First-principles data

Within r2SCAN, Ga1 Ge1 Y1 (#156) is found to have a reflectance dip wavelength of 540 nm and a reflectance R(λ_dip) of 46 %.